Compound  Space group  Case  Functional  Average volume per atom [Å3/atom]
Bi6S2Te7  C2/m  -3% biaxial strain in the (100) plane  rev-vdW-DF2  33